{"compound": "BSe", "space_group": "No. 160", "method": "r2SCAN+D3(BJ)", "ΔE_f [eV per atom]": -0.2}
{"compound": "Cr₂W", "space_group": "No. 194", "method": "DFT (PBEsol)", "ΔE_f [eV per atom]": 0.1}
{"compound": "Mg₂BrI₃", "space_group": "No. 6", "method": "DFT-LDA", "remark": "doubtful: it includes the strain energy of another functional's geometry", "ΔE_f [eV per atom]": -1.5}
{"compound": "TiO₂(B)", "method": "r2SCAN meta-GGA", "ΔE_f [eV per atom]": -3.4, "measured": "TiO2 (phase not stated): formation enthalpy = -939.7 kJ/mol (298.15 K)"}
{"compound": "alpha-NiMoO4", "space_group": "C2/m", "method": "r2SCAN+rVV10", "ΔE_f [eV per atom]": -1.9, "measured": "formation enthalpy = -251.3 kcal/mol, or -1.816 eV/atom (298 K)"}
{"compound": "CdMgSn₂Pb₂Se₆", "space_group": "No. 5", "method": "TPSS", "remark": "doubtful: it includes the strain energy of another functional's geometry", "ΔE_f [eV per atom]": -0.7}
{"compound": "Nb₂Mg₂O₇", "space_group": "No. 12", "method": "vdW-DF-C09", "remark": "doubtful: it includes the strain energy of another functional's geometry", "ΔE_f [eV per atom]": -2.9}
{"compound": "TaTi4Pt3", "space_group": "Cmmm", "method": "vdW-DF3-opt2", "remark": "doubtful: it includes the strain energy of another functional's geometry", "ΔE_f [eV per atom]": -0.7}
{"compound": "CrAgCuCs₂Te₄", "space_group": "No. 8", "method": "HSE06 hybrid DFT", "ΔE_f [eV per atom]": -0.6}
{"compound": "Zr₂HfS₂TeSe₃", "space_group": "No. 8", "method": "r2SCAN+D3(BJ)", "ΔE_f [eV per atom]": -1.6}
{"compound": "Ni₃BaP₂", "space_group": "No. 12", "method": "DFT (PBEsol)", "ΔE_f [eV per atom]": -0.7}
{"compound": "CoRu₅Sc₆", "space_group": "No. 71", "method": "r2SCAN meta-GGA", "ΔE_f [eV per atom]": -0.5}
{"compound": "Sr₄SiGeO₈", "space_group": "No. 65", "method": "MACE-MPA-0 (machine-learned potential)", "ΔE_f [eV per atom]": -2.8}
{"compound": "Co₄BC", "space_group": "No. 43", "method": "optB88-vdW", "remark": "doubtful: it includes the strain energy of another functional's geometry", "ΔE_f [eV per atom]": 0.0}
{"compound": "Lu₂Sr₂BaO₅Te", "space_group": "No. 107", "method": "HSE06 hybrid DFT", "ΔE_f [eV per atom]": -3.0}
{"compound": "CuBiTe3", "space_group": "Cmc21", "method": "DFT (PBEsol)", "ΔE_f [eV per atom]": -0.1}